Compound & Symmetry & Case & Theory & N(E) within ~0.2 eV of E$_F$ [states/eV per atom] & Spin polarization near the Fermi level [%] & Maximum local spin moment [Bohr magnetons] \\
\hline
orthorhombic Co2 Fe1 Pt1 & Pmm2 & +0.8% uniaxial strain along [010] & LDA & 0.993 & -45.23 & 2.616 \\